Simulation summary

We ran GGA-PBEsol on BaH2 in Fm-3m and found that its lowest optical phonon at the zone centre (negative if imaginary) is 539.6 cm⁻¹ and its mean electronic relative permittivity is 3.999.
We ran PBE+D3(BJ) on ordered MoSe₁.₅Te₀.₅ in No. 156 ((0001)-plane biaxial strain: -1.6%) and found that its lowest optical phonon at the zone centre (negative if imaginary) is 31.35 cm⁻¹.
When wurtzite AlN (+1% axial strain in the [112̄0] direction) is calculated with DFT-LDA, the lowest optical phonon at the zone centre (negative if imaginary) is 238.7 cm⁻¹.
When TaNbAl6 in C2/m is calculated with PET-OMat-S (machine-learned potential), the lowest optical phonon at the zone centre (negative if imaginary) is 133.9 cm⁻¹.
We ran PET-OMat-S (machine-learned potential) on Zr2WC in P63/mmc and found that its lowest optical phonon at the zone centre (negative if imaginary) is -32.25 cm⁻¹.
When 1T-RhTe2 in P-3m1 (+2.4% biaxial strain in the (0001) plane) is calculated with PET-MAD-S 1.6 (machine-learned potential), the lowest optical phonon at the zone centre (negative if imaginary) is 102.4 cm⁻¹.
When BiBr₆CuK₂ in No. 225 is calculated with GGA-PBE, the lowest optical phonon at the zone centre (negative if imaginary) is -38.56 cm⁻¹.
We ran MACE-MPA-0 (machine-learned potential) on KYMo2O6 in P4/mmm and found that its lowest optical phonon at the zone centre (negative if imaginary) is -135.6 cm⁻¹.
When Al₃BiLa₂O₉ in No. 164 is calculated with MACE-MPA-0 (machine-learned potential), the lowest optical phonon at the zone centre (negative if imaginary) is -143.2 cm⁻¹.
We ran SevenNet-0 (machine-learned potential) on Al₂B₃InN₆ in No. 156 and found that its lowest optical phonon at the zone centre (negative if imaginary) is 69.58 cm⁻¹.
When ordered Ge₀.₂₅Si₀.₇₅ in No. 31 is calculated with GFN1-xTB (tight binding), the lowest optical phonon at the zone centre (negative if imaginary) is 64.31 cm⁻¹.
We ran PET-OMat-S (machine-learned potential) on CdCoO₂ in No. 123 (remark: not the ground state) and found that its lowest optical phonon at the zone centre (negative if imaginary) is -103.2 cm⁻¹.
When Föppl-structure LiO ([112̄0] axis strained by +1%, remaining dimensions unchanged) is calculated with GGA-PBEsol, the lowest optical phonon at the zone centre (negative if imaginary) is 131.8 cm⁻¹, the mean electronic relative permittivity is 3.203 and the long-wavelength refractive index (mean over directions) is 1.790.
We ran PET-OMAD-S (machine-learned potential) on CuPt-ordered InP₀.₅As₀.₅ (+0.5% axial strain in the [0001] direction) and found that its lowest optical phonon at the zone centre (negative if imaginary) is 47.84 cm⁻¹.
When InAlS3 in P63/mmc is calculated with SevenNet-l3i5 (machine-learned potential), the lowest optical phonon at the zone centre (negative if imaginary) is -26.53 cm⁻¹.
When TiW in No. 65 ((001)-plane biaxial strain: +2%) is calculated with revPBE, the lowest optical phonon at the zone centre (negative if imaginary) is 147.0 cm⁻¹.
When ordered Ge₀.₇₅Sn₀.₂₅ in No. 115 is calculated with GGA-PBEsol, the lowest optical phonon at the zone centre (negative if imaginary) is 45.24 cm⁻¹.
We ran MACE-MPA-0 (machine-learned potential) on ordered W₀.₅Mo₀.₅O₃ in No. 99 (-0.8% axial strain in the [100] direction) and found that its lowest optical phonon at the zone centre (negative if imaginary) is -97.06 cm⁻¹.
When Ag₃Cu₃Sn₂ in No. 6 is calculated with PET-OMAD-S (machine-learned potential), the lowest optical phonon at the zone centre (negative if imaginary) is 67.73 cm⁻¹.
We ran GFN1-xTB (tight binding) on ordered NbS₀.₅Se₁.₅ in No. 156 and found that its lowest optical phonon at the zone centre (negative if imaginary) is -37.37 cm⁻¹.
We ran GGA-PBE on L12-ordered Au₃Cu ((001)-plane biaxial strain: +1%) and found that its lowest optical phonon at the zone centre (negative if imaginary) is 74.02 cm⁻¹.
When BN₄ScY₂ in No. 10 is calculated with PET-MAD-S 1.6 (machine-learned potential), the lowest optical phonon at the zone centre (negative if imaginary) is -643.3 cm⁻¹.
We ran DFT-LDA on a sheet of Ge2SSe (+4% biaxial strain in its plane) and found that its lowest optical phonon at the zone centre (negative if imaginary) is 72.93 cm⁻¹.
When CGe₁₅ in No. 38 is calculated with SevenNet-0 (machine-learned potential), the lowest optical phonon at the zone centre (negative if imaginary) is 46.33 cm⁻¹.